Simulation summary

| formula | space group | system | method | result |
|---|---|---|---|---|
| Ti2VSi3 | Amm2 | - | LDA (VWN) | density of states within about 0.2 eV of the Fermi level 0.671 states/eV per atom |
| Pd2CuIn | P4/mmm | -1% biaxial strain in the (110) plane | HSE | density of states within about 0.2 eV of the Fermi level 0.167 states/eV per atom; mean Fermi velocity 6.967 10⁵ m/s |